DFT-PBE predicts that ZrWC2 in P-6m2 (+2% biaxial strain in the (0001) plane) has a V/N of 12.1 Å³ per atom.

DFT-r2SCAN gives Ni3FeAg4O8 in No. 12 a net magnetization of 0.20 μ_B/atom.

DFT-r2SCAN gives B2 RuV in No. 221 (biaxial ε_∥ = -2%, (001) plane) a calculated band gap of 0.00 eV. In the lab, unstrained RuV (CsCl type, Pm-3m) shows a band gap of 0 eV (a metal, no gap).

DFT-PBE predicts that Sc2YTiO6 in No. 155 has a V/N of 12.5 Å³ per atom.

DFT-r2SCAN predicts that InP3O9 in Cc (-0.5% biaxial strain in the (001) plane) has a calculated band gap of 5.48 eV. Experiment gives unstrained InP3O9 (phase not stated) a band gap of 5.6 eV.

DFT-PBE predicts that Ga2Co13Mn8C6 in No. 225 has a V/N of 9.9 Å³ per atom.

MACE-MPA-0 (machine-learned potential) predicts that TaBiCa3O7 in No. 107 (remark: doubtful: it includes the strain energy of another functional's geometry) has a heat of formation of -2.50 eV atom⁻¹.

DFT-PBE predicts that FeAlNi2 in No. 123 (-1.5% uniaxial deformation along [001]) has a calculated band gap of 0.00 eV.

DFT-r2SCAN predicts that MoCrTa2P4 in No. 156 has a DOS within ~0.2 eV of E_F of 0.507 states/eV per atom.

DFT-PBEsol gives L10 FeNi in No. 123 (remark: without LO-TO splitting) a highest phonon wavenumber at q = 0 (without LO–TO splitting) of 302 cm⁻¹.

PET-OMAD-S (machine-learned potential) predicts that TaScC2 in No. 166 (biaxial ε_∥ = +1.6%, (0001) plane) (remark: without LO-TO splitting) has a highest phonon wavenumber at q = 0 (without LO–TO splitting) of 704 cm⁻¹.

DFT-PBEsol predicts that Cd2PbSe3 in No. 164 has a V/N of 24.1 Å³ per atom.

DFT-PBEsol gives Mo3Fe3Sn2 in Amm2 (+2.4% uniaxial strain along [001]) a maximum first-shell Sn–neighbour separation r_max of 3.005 Å and an avg. transverse strain ε_T of -0.732 %.

MACE-MPA-0 (machine-learned potential) gives Sc2BiAl3O9 in Cmmm (remark: without LO-TO splitting) a highest phonon wavenumber at q = 0 (without LO–TO splitting) of 790 cm⁻¹.

HSEsol gives ZrMg4N4 in No. 215 a calculated E_g^dir of 4.011 eV.

DFT-PBEsol gives VNiAs2 in No. 31 (-1.6% uniaxial deformation along [100]) a maximum first-shell Ni–neighbour separation r_max of 2.917 Å and an avg. transverse strain ε_T of 0.500 %.

PET-OMAD-S (machine-learned potential) gives B3 BeSe a bulk modulus K of 76 GPa. Measurements on BeSe (F-43m) find a bulk modulus of 92.2 GPa.

DFT-PBEsol gives SiWO5 in No. 38 a density of 6.074 g/cc, an average distance from each atom to its closest neighbor of 1.812 Å, a cell parameter a of 3.643 Å, a lattice parameter b of 3.658 Å, a lattice constant c of 11.98 Å and an average Si-site bond length (5 nearest neighbors) of 1.822 Å.

DFT-PBEsol gives CaFBr in No. 129 (same cell size and shape as CaFCl) a static dielectric constant of 8.5.

HSE06@PBE gives a nanosheet of Sb2S3 a calculated band gap of 1.22 eV.

PBE+D3(BJ) predicts that PbSnO3 in Cmcm has a Voigt–Reuss–Hill shear modulus of 46.72 GPa, a Young's modulus (Voigt–Reuss–Hill average) of 120.2 GPa and a Poisson's ratio ν_H in the Hill approximation of 0.286.

DFT (LDA) predicts that AgMo3 in No. 10 (+1.5% uniaxial deformation along [100]) has a maximum first-shell Mo–neighbour separation r_max of 3.205 Å and an avg. transverse strain ε_T of -0.630 %.

r2SCAN+D3(BJ) predicts that Sb4SeTe5 in No. 8 has a V/N of 32.4 Å³ per atom.

DFT-PBEsol predicts that Zr2Au2Rb2PN3 in No. 42 has a hole effective mass m_h* harmonically averaged over directions of 0.302 m₀.